tetragonal WSi2 (#139), Ir diffusing by the vacancy mechanism, starting from Ir on Si's site and a vacancy of Si, whose lowest pair has Ir moved to W's site | DFT-r2SCAN (remark: not checked against measurements; an upper bound; sensitive to the numerical settings; activation energies built on it missed their lab check) | migration barrier within the (001) plane: 1.27 eV | upper bound on the migration barrier for three-dimensional diffusion: 3.59 eV | maximum saddle-point energy of the dopant-moving jumps, with the lowest dopant–vacancy pair as zero: 0.68 eV